Computed values

| Formula | Case | Theory | TS energy vs. gas-phase reactant [eV] |
|---|---|---|---|
| the reaction tmeda* → CH3N(CH3)CH2CHN(CH3)CH3* + H* on Ni/Si-terminated NiSi(010) (axes b < a < c) | tmeda: tetramethylethylenediamine | RPBE//rev-vdW-DF2 | 1.28 |